With r2SCAN, we obtain for the Te_O defect in monoclinic hafnium oxide in P2_1/c, monoclinic (O sublattice position coordinated by 3 Hf atoms, mean separation 2.08 Å, total spin magnetization 1 μB (charge state +1), 0 μB (charge state 0)) (remark: it has rearranged away from the named sites; one charge is never the lowest (negative U); such values missed their lab check) a spectral width of the emission at T = 0 K (e⁻ capture, initial q = +1) of 0.48 eV.